{"compound": "C₃NbSiW", "space_group": "P3m1", "method": "rev-vdW-DF2", "remark": "without LO-TO splitting", "maximum zone-center phonon frequency (no LO-TO splitting) [1/cm]": 733}
{"compound": "Al₄Ga₂N₃P₃", "space_group": "P3m1", "method": "DFT (PBEsol)", "mean atomic volume [Å3/atom]": 15.0}
{"compound": "CuGe2As3", "space_group": "Cc", "method": "r2SCAN meta-GGA", "frequency of the lowest Γ-point optical mode (negative values denote imaginary frequencies) [1/cm]": 59.18}
{"compound": "C₂Zr₃", "space_group": "P-3m1", "method": "TM", "mean density of states in a window of roughly ±0.2 eV centred on EF [states/eV per atom]": 0.496}
{"compound": "CuGePSe", "space_group": "R3m", "method": "r2SCAN meta-GGA", "frequency of the lowest Γ-point optical mode (negative values denote imaginary frequencies) [1/cm]": 64.27}
{"compound": "GaGeInN₄Zn", "space_group": "Pm", "method": "r2SCAN meta-GGA", "mean atomic volume [Å3/atom]": 12.4}
{"compound": "Bi₂S₂Te", "space_group": "C2/m", "method": "rev-vdW-DF2", "remark": "without LO-TO splitting", "maximum zone-center phonon frequency (no LO-TO splitting) [1/cm]": 232}
{"compound": "AgPd₅S", "space_group": "P4/mmm", "method": "r2SCAN meta-GGA", "crystallographic density Dx [g/cm^3]": 10.30, "mean nearest-neighbor separation [Å]": 2.539, "lattice parameter a [Å]": 3.948, "c-axis lattice parameter [Å]": 6.953, "⟨dNN⟩ (S site, 8-fold coordination) [Å]": 2.438}
{"compound": "Al₂CoMo", "space_group": "P4/mmm", "method": "HISS", "remark": "not the ground state; doubtful", "calculated Eg [eV]": 0.00}
{"compound": "YScZnIn", "space_group": "F-43m", "system": "on the lattice of YScAgIn", "method": "DFT (PBEsol)", "electron-phonon mass enhancement parameter λ": 0.250, "electronic mean free path ℓ at 300 K [nm]": 4.967}
{"compound": "K2TeI4", "space_group": "I4/mmm", "method": "DFT (PBEsol)", "incompressibility [GPa]": 10}
{"compound": "Cu₃In₂", "space_group": "C2/m", "method": "PET-OMAD-S (machine-learned potential)", "remark": "doubtful: it relaxed to a cell whose proportions differ from the given one's by over 8%", "frequency of the lowest Γ-point optical mode (negative values denote imaginary frequencies) [1/cm]": 98.57}
{"compound": "AgAuTe₂", "space_group": "P3m1", "method": "optB88-vdW", "mean density of states in a window of roughly ±0.2 eV centred on EF [states/eV per atom]": 0.787, "mean Fermi speed [10⁵ m/s]": 4.902}
{"compound": "RbScSe₂", "space_group": "R-3m", "method": "r2SCAN meta-GGA", "lattice parameter a [Å]": 4.020, "c-axis lattice parameter [Å]": 23.65, "crystallographic density Dx [g/cm^3]": 4.339, "mean nearest-neighbor separation [Å]": 2.909, "mean interatomic distance between selenium and its 3 nearest neighbouring atoms [Å]": 2.748}
{"compound": "C₂InTi₄Zn", "space_group": "P-6m2", "method": "HSE06 hybrid DFT", "mean density of states in a window of roughly ±0.2 eV centred on EF [states/eV per atom]": 0.387}
{"compound": "CuF3", "space_group": "C2/m", "system": "-2.4% biaxial strain in the (001) plane", "method": "revM06", "net magnetization [μB/atom]": 0.50}
{"compound": "zinc blende beryllium telluride", "system": "(110) plane strained biaxially by -1.2%", "method": "r²SCAN+D3(BJ)", "mean atomic volume [Å3/atom]": 21.8}
{"compound": "Au₄PdSn", "space_group": "C2/m", "method": "HSE06 hybrid DFT", "incompressibility [GPa]": 134}
{"compound": "TiNbCu6", "space_group": "P4/mmm", "method": "SevenNet-0 (machine-learned potential)", "remark": "without LO-TO splitting", "maximum zone-center phonon frequency (no LO-TO splitting) [1/cm]": 215}
{"compound": "MoO₆Y₂", "space_group": "I-42m", "method": "B1WC", "calculated minimum direct band gap [eV]": 5.275}
{"compound": "Ca₂CuGe₂Ni", "space_group": "P-4m2", "method": "HSE06 hybrid DFT", "elastic modulus C33 [GPa]": 93.18, "elastic modulus C44 [GPa]": 34.80, "Poisson's ratio (Voigt–Reuss–Hill average)": 0.241, "aggregate compressional wave velocity VP [km s⁻¹]": 4.804, "vt (polycrystal) [km s⁻¹]": 2.804, "elastic Debye temperature θD [K]": 342.4}
{"compound": "PdRh₃", "space_group": "P-6m2", "method": "v2-sregTM", "mean density of states in a window of roughly ±0.2 eV centred on EF [states/eV per atom]": 1.826, "mean Fermi speed [10⁵ m/s]": 3.022}
{"compound": "AsCuNa₂", "space_group": "Cmcm", "method": "HSE06 hybrid DFT", "calculated minimum direct band gap [eV]": 1.363}
{"compound": "Al₂AsP", "space_group": "C2/m", "method": "HSE06 hybrid DFT", "calculated minimum direct band gap [eV]": 1.110}
{"compound": "Al₃As₅B₂", "space_group": "Imm2", "method": "DFT (PBEsol)", "me* [m_e]": 0.32}
{"compound": "LiLu2NbO6", "space_group": "R3", "system": "on the lattice of LiSc2NbO6", "method": "DD-r²SCANH", "calculated minimum direct band gap [eV]": 6.528}
{"compound": "BaH₆Pd", "space_group": "R-3m", "method": "PET-MAD-S 1.6 (machine-learned potential)", "frequency of the lowest Γ-point optical mode (negative values denote imaginary frequencies) [1/cm]": 105.2}
{"compound": "CuF₆Pt", "space_group": "R-3", "method": "HSE06 hybrid DFT", "maximum atom-resolved spin moment [Bohr magnetons]": 0.872}
{"compound": "Cl₂Fe₂OS₂Sr₂", "space_group": "I4/mmm", "system": "+2% [001] uniaxial strain, lateral dimensions fixed", "method": "DFT (PBEsol)", "calculated Eg [eV]": 0.00}
{"compound": "Br₂F₄Rb₂Te", "space_group": "I4/mmm", "method": "DFT (PBEsol)", "static dielectric constant ε0": 7.5}
{"compound": "Ti2HfSb", "space_group": "P4/mmm", "method": "r2SCAN meta-GGA", "bulk resistivity at room temperature [μΩ·cm]": 66.4}
{"compound": "half-Heusler AsCoTi", "method": "DFT-LDA", "formation enthalpy [eV/atom]": -0.97}